Computed values

In2GeS (space group I-42d, No. 122), temperature: 300, doping: 20 by scattering in proportion to the density of states in r2SCAN with spin-orbit coupling => thermopower at p = 10²⁰ cm⁻³ and T = 300 K with a scattering rate proportional to the density of states 136 μV/K